First-principles data

With HSE06, we obtain for Pt on Ga's site in InGaZnO4 (space group P2/m) (Ga and Zn ordered in rows, charge +2, spin 1/2, about C1 symmetry, nucleus: Pt with 5 O at 1.85 to 2.03 Å, part of the defect and with the most spin) (remark: transition-metal guests' couplings missed their lab check; much of the isotropic part may be the PAW potential's error; the orbital term is left out, and may be large) an average of the three principal values of the ¹⁹⁵Pt hyperfine tensor of -972 MHz.
Calculations on Pt at an interstitial site in β-Si$_3$N$_4$ (charge +1, spin 1/2, about Ci symmetry, nucleus: Pt with 6 N at 2.40 to 2.67 Å, part of the defect and with the most spin) with HSE06 (remark: transition-metal guests' couplings missed their lab check; much of the isotropic part may be the PAW potential's error; the orbital term is left out, and may be large) yield an average of the three principal values of the ¹⁹⁵Pt hyperfine tensor of -2382 MHz.